compound & symmetry & case & functional & remark & result \\
\hline
amorphous InGaZnO4 of low density (4.75 g/cm³) & - & In atom (with a share of the trapped electrons; neighbours O at 2.09, 2.15 and 2.18 Å; nearest metal Zn at 2.79 Å; 1.62 Å from the defect) at an O vacancy (charge 0; the missing O was bonded to 1 In, 1 Ga and 1 Zn; nearest metals In at 1.6 Å, Ga at 1.7 Å, Zn at 1.8 Å, In at 3.7 Å and Zn at 4.0 Å) & LAK ΔSCF on r²SCAN geometries & not checked against measurements; a learned potential made the glass & core-electron binding energy shift ΔCEBE of In 3d from the In mean in the defect-free film 0.23 eV \\
In-Ga-Zn oxide (amorphous, 10:1:1 metal atomic ratio) & - & random atom, defect-free & r²SCAN ΔSCF & not checked against measurements; a learned potential made the glass & In 3d BE shift vs. the defect-free film's In mean (average of 8 sites) 0.05 eV; ΔBE(In 3d) relative to the In mean in the defect-free film (min of 8 sites) -0.15 eV; In 3d BE shift vs. the defect-free film's In mean (highest of 8 sites) 0.32 eV; 1-standard-deviation spread of the In 3d XPS chemical shift over 8 sites 0.18 eV; mean In 3d core-level binding-energy shift over the 4 sites bonded to 5 O (relative to the In mean in the defect-free film) 0.13 eV; mean In 3d core-level binding-energy shift over the 4 sites bonded to 6 O (relative to the In mean in the defect-free film) -0.02 eV \\
bixbyite diindium trioxide & Ia$\bar{3}$, no. 206 & Ge$_{\mathrm{In}}$, charge +1, on the In site with 6 O at 2.18 Å, atom: In with 6 O at 2.11 to 2.29 Å, 3.3 Å from the defect & r²SCAN ΔSCF & such values missed their lab check, which had only other elements & ΔE$_{B}$(In 3d) relative to the same site in the perfect lattice 0.44 eV; In 3d core-level binding energy shift relative to the average over In sites in the perfect crystal 0.45 eV; initial-state In 3d binding-energy shift with respect to the corresponding site in the pristine crystal 0.44 eV; screening contribution to the In 3d binding-energy shift with respect to the corresponding site in the pristine crystal 0.00 eV \\
In-Ga-Zn oxide (amorphous, 2:2:1 metal atomic ratio) & - & In atom (with a share of the trapped electrons; neighbours O at 2.21, 2.24, 2.30, 2.47 and 2.63 Å; nearest metal Zn at 2.73 Å; 3.31 Å from the defect) at interstitial H (charge -1; as a hydroxyl; nearest metals Ga at 2.3 Å, Ga at 2.8 Å, In at 2.9 Å, Zn at 2.9 Å and In at 3.3 Å) & HSE06 ΔSCF on r²SCAN geometries & not checked against measurements; a learned potential made the glass; metals trap two of the electrons, and in HSE06 such forms are almost never as stable as charge +1; includes a lasting rearrangement of the glass; without the cell's charged background, about 0.2 eV higher per unit of positive charge & core-electron binding energy shift ΔCEBE of In 3d from the In mean in the defect-free film -0.76 eV \\
amorphous In-Ga-Zn oxide (In:Ga:Zn = 5:1:6) & - & In atom (neighbours O at 2.06, 2.09, 2.15, 2.17 and 2.19 Å; nearest metal Zn at 2.98 Å; 2.52 Å from the defect) at interstitial H (charge +1; as a hydroxyl; nearest metals In at 2.5 Å, In at 2.7 Å, In at 2.7 Å, Zn at 2.8 Å and Zn at 3.0 Å) & LAK ΔSCF on r²SCAN geometries & not checked against measurements; a learned potential made the glass; without the cell's charged background, about 0.2 eV higher per unit of positive charge & core-electron binding energy shift ΔCEBE of In 3d from the In mean in the defect-free film 0.18 eV \\
amorphous oxide of In and Zn in the atomic ratio 2:1 & - & metal with a share of the trapped electrons at an O vacancy holding one H (charge -1; with two electrons trapped on metals) & HSE06 ΔSCF on r²SCAN geometries & not checked against measurements; a learned potential made the glass; without the cell's charged background, about 0.2 eV higher per unit of positive charge; most sites may ionize in a larger cell; some sites aren't minima in HSE06; most sites include a lasting rearrangement of the glass; most sites are probably less stable than at charge +1 & average In 3d binding energy shift for 4 sites occupied by In, with respect to the In average in the defect-free film -0.36 eV; In 3d XPS binding-energy shift from the element's average in the defect-free film (lowest of 4 sites occupied by In) -0.51 eV; In 3d chemical shift with respect to the average In 3d binding energy in the defect-free film, highest of 4 sites where that atom is indium -0.26 eV \\
amorphous In-Ga oxide (In:Ga = 1:1) & - & In atom (with a share of the trapped electrons; neighbours O at 2.16, 2.20, 2.24, 2.25 and 2.30 Å; nearest metal Ga at 2.95 Å; 3.12 Å from the defect) at an O vacancy holding one H (charge -1; as H on metal; the missing O was bonded to 1 In and 2 Ga; nearest metals Ga at 1.9 Å, Ga at 2.0 Å, In at 2.2 Å, In at 3.1 Å and Ga at 3.2 Å) & LAK ΔSCF on r²SCAN geometries & not checked against measurements; a learned potential made the glass; it may ionize in a larger cell; metals trap two of the electrons, and in HSE06 such forms are almost never as stable as charge +1; without the cell's charged background, about 0.2 eV higher per unit of positive charge & core-electron binding energy shift ΔCEBE of In 3d from the In mean in the defect-free film -0.35 eV \\
amorphous Al2O3 on amorphous InGaZn4O7 & - & In atom (bonded to 6 O at 2.15 to 2.49 Å; 3.1 Å from the defect's centre; 0.7 Å into the amorphous InGaZn4O7 from the interface) at an O vacancy with added 2 F (charge 0; 0.9 Å into the amorphous Al2O3 from the interface) in a stack & HSE06 ΔSCF & atoms' shifts narrowly missed their lab check; one small model of the interface & In 3d binding energy shift with respect to the same atom without the defect 0.24 eV \\
amorphous oxide of In and Ga in the atomic ratio 3:1 & - & metal atom (of those within 4 Å) whose 1s level changes most at interstitial H (charge +1) & HSE06 ΔSCF on r²SCAN geometries & not checked against measurements; a learned potential made the glass; without the cell's charged background, about 0.2 eV higher per unit of positive charge; some sites include a lasting rearrangement of the glass & average In 3d binding energy shift for 12 sites occupied by In, with respect to the In average in the defect-free film 0.16 eV; In 3d XPS binding-energy shift from the element's average in the defect-free film (lowest of 12 sites occupied by In) -0.46 eV; In 3d chemical shift with respect to the average In 3d binding energy in the defect-free film, highest of 12 sites where that atom is indium 0.71 eV; mean In 3d core-level binding-energy shift over the 4 sites bonded to 5 O (relative to the In mean in the defect-free film) 0.29 eV; mean In 3d core-level binding-energy shift over the 7 sites bonded to 6 O (relative to the In mean in the defect-free film) 0.11 eV \\
In-Ga-Zn oxide (amorphous, 1:1:4 metal atomic ratio) & - & In atom (with a share of the trapped electrons; neighbours O at 2.17, 2.19, 2.20 and 2.42 Å; nearest metal Ga at 3.16 Å; 1.92 Å from the defect) at an O vacancy (charge 0; the missing O was bonded to 1 In, 1 Ga and 1 Zn; nearest metals In at 1.9 Å, Zn at 2.0 Å, Ga at 2.0 Å, Zn at 3.2 Å and Zn at 3.3 Å) & LAK ΔSCF on r²SCAN geometries & not checked against measurements; a learned potential made the glass; it may ionize in a larger cell & core-electron binding energy shift ΔCEBE of In 3d from the In mean in the defect-free film -0.82 eV \\
amorphous Al$_{2}$O$_{3}$ on an amorphous In$_{3}$GaZn$_{2}$O$_{8}$ substrate & - & In atom (bonded to 5 O at 2.05 to 2.17 Å; 2.2 Å from the defect's centre; 1.1 Å into the amorphous In3GaZn2O8 from the interface) at an O vacancy (charge +2; 0.1 Å into the amorphous In3GaZn2O8 from the interface) in a stack & HSE06 ΔSCF & atoms' shifts narrowly missed their lab check; one small model of the interface; includes a wider rearrangement of the stack; atoms move off their sites & E$_{B}$ − ⟨E$_{B}$⟩ for In 3d (average taken inside the amorphous In$_{3}$GaZn$_{2}$O$_{8}$ without the defect) 0.37 eV \\
In-Ga-Zn oxide (amorphous, 3:1:1 metal atomic ratio) & - & In atom (with a share of the trapped electrons; neighbours O at 2.12, 2.23, 2.25 and 2.28 Å; H at 2.03 Å; nearest metal Ga at 2.76 Å; 1.98 Å from the defect) at an O vacancy holding one H (charge -1; as H on metal; the missing O was bonded to 3 In and 1 Ga; nearest metals Ga at 1.4 Å, In at 2.0 Å, In at 2.5 Å, In at 3.6 Å and Ga at 3.9 Å) & r²SCAN ΔSCF & not checked against measurements; a learned potential made the glass; metals trap two of the electrons, and in HSE06 such forms are almost never as stable as charge +1; without the cell's charged background, about 0.2 eV higher per unit of positive charge & core-electron binding energy shift ΔCEBE of In 3d from the In mean in the defect-free film -0.20 eV \\
In-Ga-Zn oxide (amorphous, 4:2:3 metal atomic ratio) & - & In atom (neighbours O at 2.07, 2.09, 2.16 and 2.39 Å; H at 1.82 Å; nearest metal Zn at 3.03 Å; 1.82 Å from the defect) at interstitial H (charge -1; as H on metal; nearest metals In at 1.8 Å, Ga at 2.3 Å, Ga at 2.7 Å, Zn at 2.8 Å and Zn at 3.0 Å) & LAK ΔSCF on r²SCAN geometries & not checked against measurements; a learned potential made the glass; usually not the lowest form at this charge; without the cell's charged background, about 0.2 eV higher per unit of positive charge & core-electron binding energy shift ΔCEBE of In 3d from the In mean in the defect-free film -0.22 eV \\
In-Ga-Zn oxide (amorphous, 2:1:2 metal atomic ratio) & - & In atom (with a share of the trapped electrons; neighbours O at 2.17, 2.24, 2.24 and 2.30 Å; nearest metal Zn at 2.71 Å; 3.9 Å from the defect) at interstitial H (charge -1; as a hydroxyl; nearest metals In at 2.6 Å, Zn at 2.7 Å, In at 2.7 Å, In at 2.7 Å and In at 2.8 Å) & LAK ΔSCF on r²SCAN geometries & not checked against measurements; a learned potential made the glass; it may ionize in a larger cell; metals trap two of the electrons, and in HSE06 such forms are almost never as stable as charge +1; includes a lasting rearrangement of the glass; without the cell's charged background, about 0.2 eV higher per unit of positive charge & core-electron binding energy shift ΔCEBE of In 3d from the In mean in the defect-free film -0.84 eV \\
In-Ga-Zn oxide (amorphous, 2:1:1 metal atomic ratio) & - & In atom (neighbours O at 2.11, 2.15, 2.17, 2.23, 2.36 and 2.47 Å; nearest metal Ga at 3.12 Å), defect-free, quenched sample 3 & LAK ΔSCF on r²SCAN geometries & not checked against measurements; a learned potential made the glass & core-electron binding energy shift ΔCEBE of In 3d from the In mean in the defect-free film 0.24 eV \\
In-Ga-Zn oxide (amorphous, 1:3:2 metal atomic ratio) & - & In atom (with a share of the trapped electrons; neighbours O at 2.12, 2.18, 2.38 and 2.42 Å; nearest metal Ga at 2.64 Å; 2.2 Å from the defect) at an O vacancy holding one H (charge -1; as H on metal; the missing O was bonded to 1 In and 3 Ga; nearest metals Ga at 1.8 Å, Ga at 2.2 Å, In at 2.2 Å, Ga at 2.4 Å and Ga at 3.0 Å) & HSE06 ΔSCF on r²SCAN geometries & not checked against measurements; a learned potential made the glass; metals trap two of the electrons, and in HSE06 such forms are almost never as stable as charge +1; includes a lasting rearrangement of the glass; without the cell's charged background, about 0.2 eV higher per unit of positive charge & core-electron binding energy shift ΔCEBE of In 3d from the In mean in the defect-free film -0.38 eV \\